Calculated properties

According to SevenNet-0 (machine-learned potential), Al2HfTi2Zn2 (Cm) (Cm ordered phase, 70% dissimilar pairs) has a G_VRH of 26.22 GPa, a Young's modulus (Voigt–Reuss–Hill average) of 72.65 GPa, a Γ-point frequency of the computational cell's topmost phonon branch of 284.8 1/cm, a ΔE vs. Cmmm order of -6.671 meV per atom, a polycrystalline Poisson's ratio ν (Hill average) of 0.385 and a longitudinal wave speed cL in a polycrystal of 4.610 km s⁻¹.
At the PBEsol level, H6KMnNa (P4/nmm) shows a G_VRH of 10.57 GPa, a Young's modulus (Voigt–Reuss–Hill average) of 26.82 GPa, a Γ-point frequency of the computational cell's topmost phonon branch of 1755 1/cm, a maximum spin magnetic moment on a single atom of 2.945 μB, a ΔE vs. F-43m order of -10.15 meV per atom and a polycrystalline Poisson's ratio ν (Hill average) of 0.269.
According to PET-OMAD-S (machine-learned potential), GeHgTe4Zn2 (C2/m) has a G_VRH of 21.67 GPa, a Young's modulus (Voigt–Reuss–Hill average) of 57.59 GPa, a polycrystalline Poisson's ratio ν (Hill average) of 0.329, a longitudinal wave speed cL in a polycrystal of 3.304 km s⁻¹, a speed of sound (shear waves, polycrystal) of 1.669 km s⁻¹ and a θD from the mean sound velocity of 192.1 K.
At the PET-OMat-S (machine-learned potential) level, RuTa7 (Im-3m) shows a G_VRH of 47.61 GPa, a Young's modulus (Voigt–Reuss–Hill average) of 132.4 GPa, an elastic constant C11 of 279.8 GPa, an elastic constant C12 of 163.3 GPa, an elastic constant C44 of 41.59 GPa and a polycrystalline Poisson's ratio ν (Hill average) of 0.391.
At the PBEsol level, Al3As2Ga3Sb4 (P3m1) shows a G_VRH of 31.27 GPa, a Young's modulus (Voigt–Reuss–Hill average) of 79.26 GPa, an elastic constant C11 of 102.8 GPa, an elastic constant C12 of 37.31 GPa, an elastic constant C13 of 29.48 GPa and an elastic constant C33 of 113.2 GPa.
According to SevenNet-l3i5 (machine-learned potential), CrV6W (P4/mmm) has a G_VRH of 38.86 GPa, a Young's modulus (Voigt–Reuss–Hill average) of 109.6 GPa, an elastic constant C11 of 249.5 GPa, an elastic constant C12 of 193.1 GPa, an elastic constant C13 of 169.7 GPa and an elastic constant C33 of 262.7 GPa.
According to PET-OMat-S (machine-learned potential), MoPt12 (Im-3) has a G_VRH of 50.62 GPa, a Young's modulus (Voigt–Reuss–Hill average) of 141.2 GPa, an elastic constant C11 of 289.8 GPa, an elastic constant C12 of 190.1 GPa, an elastic constant C44 of 51.15 GPa and a polycrystalline Poisson's ratio ν (Hill average) of 0.395.
At the PBEsol level, AlCrHfRu (F-43m) shows a G_VRH of 100.6 GPa, a Young's modulus (Voigt–Reuss–Hill average) of 254.1 GPa, an elastic constant C11 of 288.0 GPa, an elastic constant C12 of 123.9 GPa, an elastic constant C44 of 115.3 GPa and a maximum spin magnetic moment on a single atom of 2.754 μB.
At the r²SCAN+D3(BJ) level, BiBrPo (P3m1) shows a G_VRH of 13.33 GPa, a Young's modulus (Voigt–Reuss–Hill average) of 33.82 GPa, an elastic constant C11 of 53.42 GPa, an elastic constant C12 of 15.62 GPa and an elastic constant C13 of 14.77 GPa.
At the PET-OMat-S (machine-learned potential) level, B4CrFe (P6/mmm) shows a G_VRH of 139.0 GPa, a Young's modulus (Voigt–Reuss–Hill average) of 351.6 GPa, an elastic constant C11 of 532.1 GPa, an elastic constant C12 of 205.6 GPa, an elastic constant C13 of 134.4 GPa and an elastic constant C33 of 319.6 GPa.
According to r²SCAN, ordered Mg0.75Cd0.25O (Cmmm) has a G_VRH of 98.11 GPa, a Young's modulus (Voigt–Reuss–Hill average) of 244.2 GPa, a polycrystalline Poisson's ratio ν (Hill average) of 0.244, a longitudinal wave speed cL in a polycrystal of 7.617 km s⁻¹, a speed of sound (shear waves, polycrystal) of 4.429 km s⁻¹ and a θD from the mean sound velocity of 671.4 K.
According to PET-OMAD-S (machine-learned potential), Mg3In2Ga3 (Immm) has a G_VRH of 9.23 GPa, a Young's modulus (Voigt–Reuss–Hill average) of 25.98 GPa, a polycrystalline Poisson's ratio ν (Hill average) of 0.408, a longitudinal wave speed cL in a polycrystal of 3.375 km s⁻¹, a speed of sound (shear waves, polycrystal) of 1.329 km s⁻¹ and a θD from the mean sound velocity of 164.3 K.
At the SevenNet-l3i5 (machine-learned potential) level, ordered HgSe0.2Te0.8 (I-4m2) shows a G_VRH of 11.96 GPa, a Young's modulus (Voigt–Reuss–Hill average) of 32.24 GPa, an elastic constant C11 of 56.52 GPa, an elastic constant C12 of 19.26 GPa, an elastic constant C13 of 30.72 GPa and an elastic constant C33 of 43.05 GPa.
According to SevenNet-l3i5 (machine-learned potential), AgHf (P4/nmm) has a G_VRH of 33.25 GPa, a Young's modulus (Voigt–Reuss–Hill average) of 90.91 GPa, an elastic constant C11 of 136.4 GPa, an elastic constant C12 of 98.45 GPa, an elastic constant C13 of 106.0 GPa and an elastic constant C33 of 131.3 GPa.
According to MACE-MPA-0 (machine-learned potential), BiBrCaSe2 (C2/m) has a G_VRH of 9.22 GPa, a Young's modulus (Voigt–Reuss–Hill average) of 24.21 GPa, a polycrystalline Poisson's ratio ν (Hill average) of 0.312, a longitudinal wave speed cL in a polycrystal of 2.562 km s⁻¹, a speed of sound (shear waves, polycrystal) of 1.339 km s⁻¹ and a θD from the mean sound velocity of 141.3 K.
At the MACE-MPA-0 (machine-learned potential) level, B2MgNi2 (I4/mmm) shows a G_VRH of 87.75 GPa, a Young's modulus (Voigt–Reuss–Hill average) of 224.7 GPa, an elastic constant C11 of 266.9 GPa, an elastic constant C12 of 144.9 GPa, an elastic constant C13 of 111.5 GPa and an elastic constant C33 of 266.2 GPa.